Calculated properties

Within DFT-r2SCAN, tetragonal Al₂TaTi (space group No. 139) is found to have a formation energy of -0.38 eV atom⁻¹.

cubic Cs₂Ge₂O₃ (space group No. 199) was studied in DFT-HSE06, where its computed lowest direct bandgap equals 2.43 eV, its computed band gap including spin-orbit coupling equals 2.41 eV, its density equals 4.72 g/cm^3 and its energy relative to competing phases equals 80 meV/atom.

SrCa2O3 (space group Immm) was studied in DFT-r2SCAN, where its atomic volume equals 14.9 Å3/atom.

double perovskite Sr2AlTaO6 (space group Fm-3m) was studied in TASK, where its computed smallest vertical gap minus fundamental gap at the TASK level equals 0.00 eV.

orthorhombic VF₅ (space group No. 62) was studied in r2SCAN+rVV10, where its magnetic moment equals 0.00 Bohr magnetons per atom.

Within DFT-r2SCAN, the monoclinic Ru₃CsO₆ (001) surface (space group No. 11) (slab: large) is found to have a ΔE_ads(CO) at the r²SCAN level of -0.23 eV.

monoclinic Li₃As₄O₁₂ (space group No. 12) was studied in DFT-r2SCAN (remark: the magnetic order is undecided), where its maximum local moment m_max equals 0.38 μB, its magnetisation μ_0M equals 0.06 T and its lowest energy among non-FM spin configurations, referenced to FM equals 0.0 meV per magnetic atom.

Within DFT-r2SCAN, tetragonal Pt₅LuSi (space group No. 123) is found to have a bulk modulus of 213 GPa.

Within r2SCAN+rVV10, Rb2Li4VSbS8 (space group P-42m) is found to have a G-modulus of 14 GPa and a Young modulus of 36 GPa.

PdTiO3 (space group R-3) was studied in r2SCAN+U, where its computed bandgap energy equals 1.18 eV.

tetragonal Hf₂Ba₃K₂O₅ClF₅ (space group No. 129) was studied in DFT-r2SCAN, where its magnetic moment equals 0.00 Bohr magnetons per atom.

tetragonal BeGeTeO₆ (space group No. 102) was studied in r2SCAN+rVV10, where its CB to CB+1 separation ΔE at the CBM k-point equals 1.52 eV, its minimum splitting between the top two valence bands near the VBM equals 0.52 eV, its smallest principal effective mass of holes equals 1.17 mₑ, its hole effective mass in the heaviest direction equals 1.82 mₑ, its energy separation between the VBM and the opposite-spin valence band edge equals 0.00 eV and its splitting between the top two valence bands at the VBM equals 0.86 eV.